| formula | space group | case | method | remark | workfunction [eV] |
|---|---|---|---|---|---|
| (010)-oriented Pb$_5$CdSe$_6$ surface | C2/m, monoclinic | 6.4 Å film | optPBE-vdW | - | 4.61 |
| (001)-oriented ScIrGa$_2$ surface | P2$_1$/m, monoclinic | 4.8 Å film | WC | - | 4.03 |
| BaMnPtO6 | P312 | (11-20) surface, 7.7 Å film | r2SCAN | - | 5.90 |
| OsO$_2$Cl$_2$ | - | I replacing Cl in a sheet, 1 in 8 | PBEsol+SOC | doubtful | 6.89 |
| Au4Cu | I4/mmm | (101) surface, 8.5 Å film | r2SCAN | - | 4.97 |
| (110)-oriented Rh$_4$Co surface | I4/m, tetragonal | 12.5 Å film | PBEsol | - | 4.78 |
| FeCoNi | Pnma | (001) surface, 11.2 Å film | PBEsol | - | 4.28 |
| TaCuZn$_2$ | - | thin (110)-oriented layer, about 8 Å thick | HSE06 | - | 4.28 |
| (11$\bar{2}$0)-oriented Zr$_3$NbN$_4$ surface | R$\bar{3}$m, rhombohedral | 6.4 Å film | r2SCAN | - | 2.86 |
| (001)-oriented HfPo surface | Fm$\bar{3}$m, cubic | 8.9 Å film | r2SCAN | - | 3.42 |
| (001)-oriented Ta$_3$Au$_2$ surface | I4/mmm, tetragonal | 22.8 Å film | PBEsol | - | 4.99 |
| RhPt2Ga2 | P-3m1 | (11-20) surface, 8.2 Å film | HSE12 | doubtful | 4.82 |
| (100)-oriented Sc$_5$SbSe$_5$ surface | C2/m, monoclinic | 11.5 Å film | TM | - | 3.81 |
| (100)-oriented Ca$_2$MgPd$_2$ surface | Immm, orthorhombic | 10.8 Å film | r²SCAN+rVV10 | - | 3.22 |
| (110)-oriented ordered NbW$_{0.5}$Mo$_{0.5}$ surface | Fm$\bar{3}$m, cubic | 6.8 Å film | r2SCAN | - | 4.67 |
| Ru2Al3 | I4/mmm | (101) surface, 6.0 Å film | mTASK | - | 3.23 |
| (001)-oriented MgScPt surface | Pnma, orthorhombic | 12.4 Å film | r²SCAN+SOC | - | 3.39 |
| (100)-oriented LaRhPdSbAs surface | P4/nmm, tetragonal | 13.4 Å film | HSE06 | - | 4.22 |
| ordered Sb$_2$S$_{0.5}$Te$_{2.5}$ | - | Bi replacing Te (site 3 of 3) in a sheet, 1 in 10 | HSE06 | doubtful: this method may have relaxed the cell to another structure than the given one | 4.94 |
| (110)-oriented Ba$_4$Mg$_5$Y surface | P4/mmm, tetragonal | 11.6 Å film | PBEsol | - | 2.63 |
| (110)-oriented MgHf$_2$Zr surface | P4mm, tetragonal | 10.9 Å film | PBEsol | - | 3.85 |
| TaRh3 | P63/mmc | (0001) surface, 11.0 Å film | HISS | - | 4.63 |
| (100)-oriented Mg$_2$ZrRh surface | I4/mmm, tetragonal | 10.7 Å film | HSE06 | - | 3.70 |
| (010)-oriented Zr$_2$CoGa surface | P2$_1$/m, monoclinic | 5.6 Å film | vdW-DF3-opt2 | - | 4.12 |
| (110)-oriented Nb$_5$S$_2$ surface | I4/mmm, tetragonal | 7.1 Å film | HSE06 | - | 3.99 |
| Co2GaAl | Fm-3m | (110) surface, 8.0 Å film | PBEsol | - | 4.95 |
| (110)-oriented CaHf$_4$Zn$_5$ surface | P4/mmm, tetragonal | 7.0 Å film | PBEsol | - | 4.04 |
| (010)-oriented Hf$_3$P surface | Cmcm, orthorhombic | 5.1 Å film | r²SCAN+SOC | - | 4.07 |
| Mn2Fe3Pd | C2/m | (010) surface, 5.3 Å film | r2SCAN | doubtful | 4.30 |
| Mg5HfAg4 | P4/mmm | (110) surface, 6.7 Å film | PBEsol | - | 3.87 |
| SrMg2Ag2Sn2 | R-3m | (10-10) surface, 6.8 Å film | HSE06 | - | 3.83 |
| MoReS4 | C2/m | sheet, 2 layers | LDA | - | 5.99 |